Au on the Al site (AuAl) in NiAs-type aluminum phosphide (site fraction 1/18) was studied in PBEsol, where its electronic DOS in a window of about ±0.4 eV centered on the Fermi energy equals 0.207 states/eV per atom. Within PBEsol, tetragonal CuMn4Ti5 [P4/mmm, No. 123] is found to have a magnetization M of 0.13 μ_B/atom. Within PET-OMat-S (machine-learned potential), orthorhombic NiVTa4 [Amm2, No. 38] is found to have a VRH shear modulus G of 46.90 GPa, a VRH-averaged elastic modulus E of 129.9 GPa, a frequency of the highest optical mode at Γ in the computed cell of 233.9 1/cm, a formation energy referenced to the Cmmm phases of V5Ni and Ta5Ni of 8.301 meV/atom, a Hill-averaged Poisson ratio of 0.385 and a longitudinal sound velocity v_l (polycrystalline) of 4.206 km s⁻¹. monoclinic Y5SiSe5 (100) [C2/m, No. 12] (film 12.1 angstroms in thickness) was studied in r2SCAN+SOC (remark: doubtful: it includes the strain energy of another functional's geometry), where its specific surface energy equals 1.25 J m-2. Ba4Zn2BiSb3 [Cm] was studied in r²SCAN, where its directionally averaged hole effective mass (harmonic mean) equals 0.238 m_0 and its formation energy referenced to the Cmc21 phases of Ba2ZnBi2 and Ba2ZnSb2 equals 0.066 meV/atom. trigonal MoNbN [P3m1, No. 156] was studied in MACE-MPA-0 (machine-learned potential), where its incompressibility equals 256 GPa. Nb on the Ta site (NbTa) in tetragonal Pd9Ta2Mg [P4/mmm, No. 123] (site fraction 1/8) was studied in PBEsol, where its energy of substitution equals 0.27 eV. Ni on the Bi site (NiBi) in rhombohedral AlBiO3 [R3c, No. 161] (site fraction 1/8) was studied in r²SCAN, where its unit cell dimension a equals 5.333 Å, its unit-cell parameter c equals 13.25 Å, its average of the 6 shortest interatomic distances from the doping site equals 2.200 Å and its volume change per atom equals -2.271 %. triclinic Ru6Y4SiGe9 [P1, No. 1] (distant pair) was studied in HSE06 (remark: doubtful: it includes the strain energy of another functional's geometry), where its pair interaction energy E_int (negative values indicate attraction) equals 0.228 eV. S on the Se site (SSe) (site 2 of 3) in monoclinic NiPd3Se8 [C2/m, No. 12] (site fraction 1/24) was studied in OFR2, where its electronic DOS in a window of about ±0.4 eV centered on the Fermi energy equals 0.409 states/eV per atom. tetragonal CuPt4Nb5 (110) [P4/mmm, No. 123] (film 3.9 angstroms in thickness) was studied in HSE06 (remark: doubtful: it includes the strain energy of another functional's geometry), where its specific surface energy equals 2.40 J m-2. Al2S3 [Cm] was studied in r²SCAN, where its directionally averaged hole effective mass (harmonic mean) equals 1.121 m_0. monoclinic Ga3InTeSe2S [Pm, No. 6] was studied in HSE06+D3, where its formation energy referenced to the P2/m phases of Ga4TeSe2S and In4TeSe2S equals 19.99 meV/atom. zinc-blende ZnS [F-43m, No. 216] was studied in DD-RSH-CAM, where its calculated largest spacing between adjacent energy levels near the Fermi level equals 4.150 eV and its calculated energy gap between occupied and unoccupied states equals 4.150 eV. Measurements on ZnS (F-43m) find a band gap of 3.6 eV (sphalerite). Within rVV10, a neutral O vacancy (4-fold site) in VNbO4 [P-6m2] (24-atom cell) is found to have a mean radial shift ⟨Δr⟩ of the defect's first neighbours (negative if inward) of -0.117 Å and a maximum displacement of a host atom from its unrelaxed position of 1.078 Å. B on the C site (BC) (next to 1 Al) in orthorhombic AlY3C3 [Pmma, No. 51] (site fraction 1/12) was studied in HSE06, where its electronic DOS in a window of about ±0.4 eV centered on the Fermi energy equals 0.250 states/eV per atom. Au on the Cu site (AuCu) in orthorhombic Cu2MgSiSe4 [Pmn21, No. 31] (site fraction 1/8) was studied in r2SCAN+rVV10 (remark: doubtful: it includes the strain energy of another functional's geometry), where its energy of substitution equals 0.78 eV. Within MACE-MPA-0 (machine-learned potential), Ir on the Ru site (IrRu) (site 2 of 3) in orthorhombic Ga4CoRu3La2 [C222, No. 21] (site fraction 1/9) is found to have an energy of substitution of -0.81 eV. orthorhombic TiLu2O5 (001) [Cmcm, No. 63] (film 10.3 angstroms in thickness) was studied in PBEsol, where its E_vac − E_VBM equals 4.47 eV. Within HSE06, K2NiF4-type AgCs2F4 [I4/mmm, No. 139] is found to have an electronic DOS in a window of about ±0.2 eV centered on the Fermi energy of 0.378 states/eV per atom. Within mTASK, a 2D form of monoclinic Mg2SrI6 [C2/m, No. 12] (number of layers: 1) is found to have a calculated band gap of 6.02 eV. cubic AlV4Se8 (001) [F-43m, No. 216] (film 5.0 angstroms in thickness) was studied in PBEsol, where its magnetization M equals 0.23 μ_B/atom. Within r²SCAN, Ge on the As site (GeAs) in tetragonal Pd7MgAs2Te2 [I4/mmm, No. 139] (site fraction 1/4) is found to have an energy of substitution of 0.33 eV. A Co substitutional (CoIr) in fcc iridium [Fm-3m, No. 225] (site fraction 1/27) was studied in PBEsol, where its electronic DOS in a window of about ±0.4 eV centered on the Fermi energy equals 0.951 states/eV per atom and its spin polarization ratio near the Fermi energy equals 1.97 %. Within r²SCAN, Ca3Ga4Al2 [C2/m] is found to have a shortest nearest-neighbor distance of 2.549 Å. A neutral Pt-site vacancy (VPt) (site 1 of 3) in tetragonal Ga3Pt4HfCa2 [P-4m2, No. 115] (supercell of 30 atoms) was studied in r²SCAN, where its electronic DOS in a window of about ±0.4 eV centered on the Fermi energy equals 0.514 states/eV per atom. Within PET-OMat-S (machine-learned potential), a neutral Pd vacancy in PdGeTe [P213] (24-atom cell, from the pure elements) is found to have a formation enthalpy of 1.79 eV. Te on the Se site (TeSe) (3-fold site) in tetragonal InCo4Se8 [I-4m2, No. 119] (site fraction 1/16) was studied in PBEsol, where its electronic DOS in a window of about ±0.4 eV centered on the Fermi energy equals 0.600 states/eV per atom. A neutral Cd-site vacancy (VCd) in tetragonal SnCdPb2Te4 [P4mm, No. 99] (supercell size: 32 atoms, reference: pure elements) was studied in PET-OMat-S (machine-learned potential), where its formation enthalpy equals 0.97 eV. Within rVV10, a 2D form of monoclinic MoW2Ta2S10 [Cm, No. 8] (number of layers: 1) is found to have a cleaving energy of 0.47 J m-2. Within SevenNet-0 (machine-learned potential), triclinic Zn2Ba2PSbO [P1, No. 1] (remark: doubtful: it relaxed to a cell whose proportions differ from the given one's by over 8%) is found to have a cell volume per atom of 25.3 A^3/atom. cubic AlIrTaLi [F-43m, No. 216] was studied in r²SCAN, where its unit cell dimension a equals 6.128 Å.